{"formula": "Si(100)-(2×1), with one H on each dimer atom, after adding 5.1 HCl per nm²", "case": "one impact of a neutral 25 eV Ar atom, impinging along the normal, aimed 0.1 Å from the highest Si, with the line 1.65 Å from an Cl atom 1.1 Å over the top and 0.10 Å from an Si atom in the top level, surface at 0 K", "xc": "RPBE on r2SCAN geometries", "remark": "not checked against measurements; one trajectory, not a mean", "lasting energy change (of the relaxed slab and whatever left it, at rest, over the untouched slab and the free projectile) [eV]": 4.66}